Simulation summary

Pb3Au2Zn2P4 in #164 by OFR2 => DOS within ~0.4 eV of EF 0.197 states/eV per atom
BaCaCu8P4 in #12, +1.5% equibiaxial strain in (100) by DFT-HSE06 => DOS within ~0.4 eV of EF 0.232 states/eV per atom
Sm2CrMoO8 in I-4m2, +1.5% uniaxial strain along [001] by DFT-r2SCAN => DOS within ~0.4 eV of EF 0.643 states/eV per atom, electron spin polarization in an energy window around EF 96.86 %, maximum site-projected spin moment 5.099 μ_B
Hf6PtSn in #147, +3% equibiaxial strain in (0001) by DFT-PBEsol => DOS within ~0.4 eV of EF 0.851 states/eV per atom, strain energy 23.23 meV per atom, mean in-plane stress σ∥ (positive = tensile) 6.044 GPa
Mn2FeGa3 in #123 by DFT-r2SCAN => DOS within ~0.4 eV of EF 0.488 states/eV per atom, electron spin polarization in an energy window around EF -12.75 %, maximum site-projected spin moment 3.171 μ_B
TiWO4 in C2/m, on the lattice of TiVO4 by DFT (LDA) => DOS within ~0.4 eV of EF 0.484 states/eV per atom
HfTiVN4 in Cmc21 by r²SCAN+SOC => DOS within ~0.4 eV of EF 0.286 states/eV per atom
Cd2SnGeAs4 in #40 by TM => DOS within ~0.4 eV of EF 0.205 states/eV per atom
HfZr3P4 in #187 by M11-L => DOS within ~0.4 eV of EF 0.359 states/eV per atom
MnFe2Al4 in #166 by DFT-r2SCAN => DOS within ~0.4 eV of EF 0.521 states/eV per atom, maximum site-projected spin moment 3.501 μ_B
PdNi6Au2In3 in #156 by DFT (LDA) => DOS within ~0.4 eV of EF 0.874 states/eV per atom
ReW3Se7Te in P3m1 by rVV10 => DOS within ~0.4 eV of EF 0.215 states/eV per atom, G_Hill 30.32 GPa, Young's modulus E in the Hill approximation 75.25 GPa, C11 151.9 GPa, C12 28.85 GPa, C13 18.16 GPa